MoO2Br2(ads) → MoO2Br(ads) + Br(ads) on Mo(321) at a CO precoverage of 7.2 nm⁻², 1.11 nm² surface supercell; RPBE//rev-vdW-DF2 (remark: the saddle has no imaginary mode on a rigid slab; the layer rearranges into a higher form than its reference, and a lower one may exist); TS energy vs. gas-phase reactant: -1.73 eV
gaseous Mn(NH2)(CO)3, name: amidotricarbonylmanganese; binary-encounter-Bethe (BEB) theory on G0W0 levels//ωB97X-D3(BJ) (remark: not checked against measurements); total cross section for ionization by electron impact at 70 eV: 15.6 Å²; total cross section for ionization by electron impact at 100 eV: 16.0 Å²; total cross section for ionization by electron impact at 200 eV: 13.8 Å²; total cross section for ionization by electron impact at 500 eV: 8.74 Å²; total cross section for ionization by electron impact at 1000 eV: 5.47 Å²
freestanding (100)-oriented HfO2 thin film 6 cation layers thick, cut from the ferroelectric orthorhombic Pca2_1 phase, P ∥ c, bare 1×2 slab cell, 1 Ta-for-Hf and 1 N-for-O substitutions per 51 Å², dopants in the top cation layer; one-shot HSE06 on r2SCAN+rVV10 orbitals and geometries (remark: not checked against measurements); solution energy, taking up monoclinic TaON and giving off monoclinic HfO2: -0.180 eV per Ta
Al2O3 on GaN(0001), O atom (bonded to 2 Al at 1.75 to 1.85 Å and 1 Ga at 1.96 Å; 3.9 Å from the defect's centre; 1.1 Å into the amorphous Al2O3 from the interface at the Ga face (0001) of GaN) at an N vacancy (charge +3; 1.5 Å into the GaN from the interface at the Ga face (0001) of GaN) in a stack; HSE06 ΔSCF (remark: atoms' shifts narrowly missed their lab check; one small model of the interface; the glass has partly ordered; includes a wider rearrangement of the stack; atoms move off their sites); O 1s XPS peak shift toward higher binding energy from the average position inside the amorphous Al2O3 before the defect is introduced: 0.88 eV
HF + SiF3(SiH2F) reaction yielding SiH3F + SiF4 in water, undissociated species, c = 1 mol/L, pure H2O as implicit solvent only; LC-ωPBE-D3(BJ)/SMD//B3LYP-D4 (remark: checked against only a few measurements; the continuum hydrates HF too weakly); Gibbs free energy of reaction at 25 °C: -132.6 kJ/mol
monoclinic HfO2(001) after amination, with bridging NH2 (3.8 per nm²) and bridging OH (3.8 per nm²), recoil ejection of Hf from the surface, 0 K, 1.06 nm² cell, Hf kicked outward along the normal, 5 Hf-O and 1 Hf-N bonds to the surface, 2.15 Å below the topmost atom; HSE06 on r2SCAN geometries (remark: not checked against measurements); rigid dissociation energy for loss of neutral Hf (no atoms relaxed): 23.66 eV
amorphous InGaZnO4 of low density (4.75 g/cm³), O atom (of a hydroxyl; neighbours In at 2.13 Å (which has 5 O), In at 2.14 Å (6 O); H at 0.965 Å; 0.96 Å from the defect) at interstitial H (charge +1; as a hydroxyl; nearest metals In at 2.6 Å, In at 2.7 Å, Zn at 3.0 Å, Zn at 3.6 Å and Zn at 3.8 Å); r2SCAN with a full core hole (remark: such values missed their lab check; a learned potential made the glass); O K-edge absorption onset shift relative to the same atom without the defect: 1.63 eV; O K-edge XANES centroid shift (same atom, with defect minus without): 0.72 eV
clean (001) face of TiSi2 in the C54 structure, surface Ti atom (bonded to 8 Si, and to O and C of the adsorbate; level with the adsorbate-free surface's top heavy atom) beside reacted W(CO)6 (split into C6O5W (on Si and Ti) and O (on Si and Ti)), areal coverage of 0.64 per square nanometer; r2SCAN+rVV10 (remark: the thin slab distorts; the surface is metastable, as it has a lower form; other products may be lower); length of the shortest titanium–silicon bond: 2.59 Å; maximum bond distance r_max(Ti–Si): 3.01 Å; Ti(surface)-O(adsorbate) bond distance: 2.32 Å; Ti(surface)-C(adsorbate) bond distance: 2.50 Å